Within r²SCAN, a Ga atom (bonded to 5 O; 3.83 Å from the defect) at an O vacancy (charge +2; the missing O was bonded to 1 Ga and 2 Zn; nearest metals Zn at 2.6 Å, Zn at 2.8 Å, Zn at 2.9 Å, Ga at 2.9 Å and Ga at 3.5 Å) in InGaZnO₄ (amorphous) (remark: such values missed their lab check; a learned potential made the glass) is found to have a NQCC C_Q for Ga-71 of 19.2 MHz and an EFG tensor asymmetry of 0.64.